At the a search for hops corrected in HSE06 (with a learned potential, which alone relaxed some or all structures) level, sodium barium oxide (Na$_2$BaO$_2$) [P$\bar{3}$m1, no. 164] (ion: Na, by: vacancy, directions: 1) shows an E$_m$(V_Na) along the lowest-barrier path (HSE06) of 0.17 eV.